First-principles data

Crystal  Space group  System  Functional  Result
hexagonal tantalum(III) nitride (TaN)  No. 187  substitutional silver on the nitrogen site  r2SCAN  net Bader charge of silver -0.84 e; local magnetic moment on Ag 0.22 μ_B; relaxation volume ΔV$_{rel}$ 17.3 Å3; shortest Ag-Ta interatomic distance 2.41 Å; shortest Ag-N interatomic distance 2.96 Å
zinc telluride (ZnTe)  F-43m, #216  Ag_Zn at the (111) intrinsic stacking fault, charge state -1  r2SCAN  Bader charge of Ag at the site nearest the fault plane 0.12 e; nearest-neighbor distance of Ag on the site nearest the fault plane 2.742 Å; net atomic charge of Ag from Bader analysis, far from the fault 0.12 e; shortest interatomic distance to Ag at a site far from the fault 2.741 Å